First-principles data

With DFT (r2SCAN), we obtain for TiCr2 in Fd-3m (-2.4% uniaxial strain along [111]) (remark: doubtful: the k-mesh, or the interpolation on it, may be too coarse) a density of states within about 0.2 eV of the Fermi energy of 0.493 states/eV per atom. Calculations on GaBN2 in P-6m2 (at 3 GPa) with GW (G₀W₀@r²SCAN) yield a computed minimum direct band gap of 3.174 eV. With PET-OMAD-S (machine-learned potential), we obtain for Ta2NbW5 in Fmmm a mean atomic volume of 16.3 Å^3/atom. With DFT (r2SCAN), we obtain for Mn4Co5 in I4/mmm an elastic tensor component C13 of 108.6 GPa, an elastic tensor component C33 of 233.8 GPa, an elastic tensor component C44 of 130.2 GPa, a highest spin moment of any atom of 3.504 μ_B, a νH of 0.234 and a polycrystalline longitudinal sound velocity of 5.916 km/s. With WC, we obtain for EuMgAl3 in I-4m2 a total magnetic moment per atom of 1.39 μ_B/atom. Calculations on bismuth selenoiodide in P2_1/m (+0.5% biaxial strain in the (100) plane) with DFT (LDA) yield a me* of 0.22 mₑ. Calculations on BaPd3Ni2 in P6/mmm with PET-OMat-S (machine-learned potential) yield an E_form of -0.18 eV/atom. Calculations on VPSe in Immm (+0.75% biaxial strain in the (001) plane) with DFT (r2SCAN) yield a longest V–X distance (X = first-shell neighbor) of 2.801 Å and a (001) out-of-plane strain of -0.439 %. Calculations on BaCuTe2 in P4/nmm with DFT (PBEsol) yield a mean atomic volume of 29.4 Å^3/atom. Calculations on Ag2ZnSnSe3Te in Cm with MACE-MPA-0+D3(BJ) (machine-learned potential) yield a GH of 10.52 GPa, a polycrystalline Young's modulus (Hill) of 29.39 GPa, a νH of 0.397, a polycrystalline longitudinal sound velocity of 3.257 km/s, a transverse wave speed cT in a polycrystalline solid of 1.344 km/s and an elastic Debye temperature θD of 150.5 K. With DFT (r2SCAN), we obtain for ZrNiRh2 in Pmmm a mean atomic volume of 14.5 Å^3/atom. With hybrid DFT (HSE06), we obtain for HfZn3AlGa2 in C2/m (C2/m order with 67% unlike pairs) a density of states within about 0.4 eV of the Fermi energy of 0.220 states/eV per atom.